{"formula": "NaPuO2 (sodium plutonium oxide)", "sg": "C2/c", "xc": "DFT (r2SCAN)", "hole effective mass along the b axis [m_e]": 4.7, "hole effective mass mh* at 5° from the (001) normal [m_e]": 7.1, "mh at 5° to [100] [m_e]": 14}
{"formula": "CsAg2YBr6", "sg": "R3", "xc": "r2SCAN+rVV10", "valence-band hole effective mass within the ab plane [m_e]": 1.9, "c-axis hole effective mass [m_e]": 0.79}
{"formula": "AuCsI2Br", "sg": "I4/mmm", "xc": "r2SCAN+rVV10", "valence-band hole effective mass within the ab plane [m_e]": 0.13, "c-axis hole effective mass [m_e]": 1.8}
{"formula": "defect chalcopyrite ZnGa2Se4", "sg": "I-4", "xc": "DFT (r2SCAN)", "valence-band hole effective mass within the ab plane [m_e]": 0.83, "c-axis hole effective mass [m_e]": 0.80}
{"formula": "Ba6PtTi5O18 (barium platinum titanium oxide)", "sg": "P3m1", "xc": "DFT (r2SCAN)", "valence-band hole effective mass within the ab plane [m_e]": 3.4}
{"formula": "CaMg2P2O8", "sg": "P-3", "xc": "DFT (r2SCAN)", "valence-band hole effective mass within the ab plane [m_e]": 20, "c-axis hole effective mass [m_e]": 3.7}
{"formula": "TaCs2I2Cl4", "sg": "I4/mmm", "xc": "r2SCAN+rVV10", "valence-band hole effective mass within the ab plane [m_e]": 1.5, "c-axis hole effective mass [m_e]": 1.3}
{"formula": "C9H14F5PSe", "sg": "P-1", "xc": "r2SCAN+rVV10", "hole eff. mass (a direction) [m_e]": 1.4, "mh* (13° from b*) [m_e]": 36}